DFT results

AlN, Li<sub>Al</sub>–S<sub>N</sub> complex, charge 0, spin 1/2, about Cs symmetry, nucleus: Li with 3 N at 1.88 to 2.21 Å and 1 S at 2.17 Å, part of the defect, 2.21 Å from the atom with the most spin; DD-PBE0 on HSE06 geometries; isotropic hyperfine constant a(⁷Li): -2.91 MHz; dipolar HFCC A<sub>dip</sub> of ⁷Li (A∥ = A<sub>iso</sub> + 2A_dip): 3.34 MHz; quadrupole coupling constant χ(⁷Li): 0.44 MHz; integrated spin magnetization in the atom's Voronoi volume: 0.030 electrons
GaInO<sub>4</sub>Zn [P2/m, No. 10], Li<sub>Zn</sub>–Sn<sub>Ga</sub> complex, Ga and Zn ordered in rows, charge +1, spin 1/2, about C1 symmetry, nucleus: Li with 4 O at 1.91 to 2.14 Å, part of the defect, 2.14 Å from the atom with the most spin; PBEsol on HSE06 geometries; isotropic hyperfine constant a(⁷Li): -1.67 MHz; dipolar HFCC A<sub>dip</sub> of ⁷Li (A∥ = A<sub>iso</sub> + 2A_dip): 1.09 MHz; quadrupole coupling constant χ(⁷Li): -0.10 MHz; integrated spin magnetization in the atom's Voronoi volume: -0.002 electrons
beta-Ga<sub>2</sub>O<sub>3</sub>, Zn<sub>Ga</sub>–Li<sub>i</sub> complex, charge +2, spin 1, on the Ga site with 4 O at a mean 1.84 Å, about Cs symmetry, nucleus: Li with 4 O at 1.87 to 1.97 Å, 1 Zn at 2.50 Å and 1 Ga at 2.51 Å, part of the defect, 1.89 Å from the atom with the most spin; HSE; isotropic hyperfine constant a(⁷Li): -0.63 MHz; dipolar HFCC A<sub>dip</sub> of ⁷Li (A∥ = A<sub>iso</sub> + 2A_dip): 2.27 MHz; quadrupole coupling constant χ(⁷Li): 0.20 MHz; asymmetry parameter η: 0.74; integrated spin magnetization in the atom's Voronoi volume: 0.006 electrons